First-principles data

formula  symmetry  system  theory  remark  result
amorphous Ga-Zn oxide (Ga:Zn = 1:2)  -  Zn atom (bonded to 5 O; 3.88 Å from the defect) at an O vacancy with one H 2.8 Å away (charge -1; as H on metal; the missing O was bonded to 3 Ga; the metals nearest to the vacant site are Ga at 1.5 Å, Ga at 1.6 Å, Ga at 2.5 Å, Zn at 3.3 Å and Zn at 3.7 Å)  r2SCAN meta-GGA  such values missed their lab check; a learned potential made the glass; metals trap two of the electrons, and in HSE06 such forms are almost never as stable as charge +1  nuclear quadrupole coupling constant C_Q of ⁶⁷Zn 33.6 MHz; quadrupolar asymmetry parameter η_Q 0.43
α-cristobalite SiO2(101) with 4.9 NH2 per nm²  -  etch step (*O)3Si(NH2) + HF(g) + HF(g) → (*O)3SiF + HF(g) + NH3(g) (HF replacing NH2, with a second HF as the proton's relay), 1.63 nm² cell  RPBE//r²SCAN+rVV10  r2SCAN+rVV10 missed its lab check on barriers; the surface is metastable, as it has a lower form  E(TS) − E(adsorbed reactants) 0.89 eV; TS energy relative to isolated reactants 0.03 eV; E_a,rev (from adsorbed products) 1.13 eV; effective activation energy E_a,eff (largest rise from any state to any subsequent state, desorption included) 0.89 eV
InPd2  Pnma, #62  -  TASK  not checked against measurements  (ρ₀λ)_a, constant mean free path 21.5 ×10⁻¹⁶ Ω m²; resistivity–mean free path product for transport along b, constant-λ approximation 11.0 ×10⁻¹⁶ Ω m²; resistivity–mean free path product for transport along c, constant-λ approximation 10.2 ×10⁻¹⁶ Ω m²; direction-averaged ρ₀λ product (constant mean free path approximation) 12.7 ×10⁻¹⁶ Ω m²
missing oxygen atom near the interface of o-HfO2(100) on a-SiO2  -  0.4 Å inside o-HfO2 from interface #2, site with 2 Hf neighbours  HSE06 hybrid DFT  one site in one model  total spin magnetisation in charge state -2 0.00 Bohr magnetons; d(Hf–Hf), shortest across the vacancy in the -2 charge state 3.01 Å